Computed values

compound  space group  theory  cell volume per atom [Å³ per atom]
Al2Cu2Co  R3m, rhombohedral  DFT (PBEsol)  12.5